{"formula": "tetragonal Ni2Ag3Al3", "sg": "P4mm, tetragonal", "xc": "MACE-MPA-0 (machine-learned potential)", "volume [Å³ per atom]": 15.0}